First-principles data

elementary step cyclo[C(CHC)CHCHCHCHCH]* → cyclo[C(CC)CHCHCHCHCH]* + H* on the Mo(111) surface
functional: RPBE//rev-vdW-DF2
activation barrier from the adsorbed reactant: 1.16 eV

reaction Ru(EtCp)(dmpd)* → Ru(dmpd)* + (EtCp)* on Ru(0001) precovered with 5.0 H per nm², 1.59 nm² cell, dmpd: 2,4-dimethylpentadienyl
functional: r2SCAN+rVV10//rev-vdW-DF2
remark: the same calculation in rev-vdW-DF2 missed its lab check on clean surfaces' barriers; the search may have missed a lower arrangement of the layer; DFT didn't follow the whole path; the saddle is mainly another motion than the bond's breaking
activation barrier from the adsorbed reactant: 1.07 eV